| Formula | System | Theory | Remark | Result |
|---|---|---|---|---|
| barrier-top configuration for H diffusion into stepped Ir(211) | H coverage 15.1 nm⁻² (11 per cell), least strongly bound atom between its lowest-energy surface and subsurface (depth ≤ 2.15 Å) sites, others stay on the surface | rev-vdW-DF2 | - | largest H-induced displacement of a host atom (all H atoms in the cell combined) 0.19 angstrom; elastic energy stored in the cell's host lattice by all its hydrogen atoms 0.60 eV |
| adsorbed F atom on the Rh(111) surface | weakest-bound of 3 F_ads per cell (5.3 nm⁻²), lowest-energy site, the rest coadsorbed | rev-vdW-DF2 | - | largest F-induced displacement of a host atom (all F atoms in the cell combined) 0.03 angstrom; elastic energy stored in the cell's host lattice by all its fluorine atoms 0.07 eV |
| S at a subsurface interstitial site of Pt(111) | 2.1 S nm⁻², minimum-energy site for 2.15 Å ≤ depth ≤ 4.3 Å | rev-vdW-DF2 | in this small cell a structure with slid planes lies lower | maximum relaxation distance of any host atom 0.49 angstrom; host deformation energy 2.21 eV |
| atomic O on the Sc-terminated ScSi(010) surface | axes c < a < b, the most weakly bound atom of an adsorbed layer of 5.2 O atoms/nm² (3 per cell), with the others left on the surface, most stable site | rev-vdW-DF2 | - | largest O-induced displacement of a host atom (all O atoms in the cell combined) 0.67 angstrom; elastic energy stored in the cell's host lattice by all its oxygen atoms 2.24 eV |
| H at a subsurface interstitial site of W(100) | 1.2 H nm⁻², minimum-energy site for 2.15 Å ≤ depth ≤ 4.3 Å | rev-vdW-DF2 | - | maximum relaxation distance of any host atom 0.09 angstrom; host deformation energy 0.21 eV |
| atomic oxygen incorporated interstitially just below the Al-terminated (100) facet of RuAl | weakest-bound of 4 O_ads per cell (5.6 nm⁻²) taken to its lowest-energy site with depth between 2.15 and 4.3 Å, the rest remaining O_ads | rev-vdW-DF2 | - | largest O-induced displacement of a host atom (all O atoms in the cell combined) 0.30 angstrom; elastic energy stored in the cell's host lattice by all its oxygen atoms 2.43 eV |
| subsurface interstitial F under the Si-terminated Mo3Si(110) surface | the most weakly bound atom of an adsorbed layer of 10.3 F atoms/nm² (7 per cell), with the others left on the surface, most stable site 2.15 to 4.3 Å deep | rev-vdW-DF2 | - | largest F-induced displacement of a host atom (all F atoms in the cell combined) 0.52 angstrom; elastic energy stored in the cell's host lattice by all its fluorine atoms 3.58 eV |
| transition state for diffusion of P into the TiN(100) surface | 1.4 phosphorus atoms per square nanometre, between its most stable site on the surface and its most stable site 2.15 to 4.3 Å down | rev-vdW-DF2 | the saddle leads to a state with a displaced host atom | maximum relaxation distance of any host atom 0.82 angstrom; host deformation energy 5.54 eV |
| atomic F on the Si/Ti-terminated C54-TiSi2(131) surface | axes a < b < c, the most weakly bound atom of an adsorbed layer of 5.4 F atoms/nm² (4 per cell), with the others left on the surface, most stable site | rev-vdW-DF2 | - | largest F-induced displacement of a host atom (all F atoms in the cell combined) 0.48 angstrom; elastic energy stored in the cell's host lattice by all its fluorine atoms 0.70 eV |